According to HISS, a neutral V_Sn center (site 1 of 3) in Ba2Pd3AuSn4 (No. 115) (30-atom cell) has a DOS near E_F (about ±0.4 eV) of 0.455 states/eV per atom.
According to GGA-PBEsol, a Cu_Pd center in Co2Pd (No. 139) (11.1% Cu) has an a of 2.591 Å, a lattice constant c of 10.54 Å, a ⟨d⟩ from the doped site to its 12 NNs of 2.598 Å and a per-atom volume change ΔV/V_0 of -1.047 %.